Compound & Space group & Functional & Result \\
\hline
TaMoS$_4$ & P$\bar{6}$m2 & LDA & density of states within about 0.4 eV of the Fermi level 0.348 states/eV per atom \\
Ba3CaO4 & Pm-3m & SevenNet-0 (machine-learned potential) & formation energy -2.54 eV/atom \\